compound & system & functional & remark & result \\
\hline
monoclinic HfO₂ & N dopant on an O site complexed with a vacancy on the O sublattice, O sites with 3 Hf ligands, mean bond length 2.08 Å, and 3 Hf ligands, mean bond length 2.08 Å, net spin moment 0 μB when the charge is +3 and 1 μB when it is +2, metastable geometry at charge +3 & HISS & a lower electronic state was found; one charge is never the lowest (negative U); the carrier changes its orbital on the way; one vibration describes it poorly; the host also self-traps holes; such barriers missed their lab check, and real ones can be far lower & classical barrier for hole capture at charge state +2 (configuration-coordinate diagram) 0.23 eV; Marcus hole-capture barrier, q = +2 0.17 eV \\
the gas-phase oxidative addition Ir(Me-amd)(CO)2 + H2O → IrH(Me-amd)(OH)(CO)2 & Me-amd: N,N'-dimethylacetamidinate & r2SCAN-D4//ωB97X-D3(BJ) & the same calculation in ωB97M-V missed its lab check on transition metals' reaction enthalpies & enthalpy change of the reaction at 298 K 6.3 kJ/mol \\
H-terminated Si(110) (one H per top Si atom) with 2.4 H per nm² replaced by I & surface unit cell of 1.25 nm² & RPBE//r2SCAN+rVV10 & r2SCAN+rVV10 missed its lab check on level shifts & vacuum-level shift ΔE_vac from the unmodified surface, with the slab-interior potential as reference 0.37 eV \\
H at an interstitial site in amorphous In-Sn-Zn oxide (In:Sn:Zn = 1:1:1 at. ratio) & in charge state -1, bonded as H–O(Sn)(Zn)2 with O–Sn 2.14 Å and O–Zn 2.31, 2.46 Å, next O 2.17 Å from H & r2SCAN meta-GGA & a learned potential made the glass; this method's wavenumbers just missed their lab check & ω(O-H), harmonic stretch 3696 cm^-1; d_O-H 0.969 Å; Bader net charge on hydrogen 0.57 e \\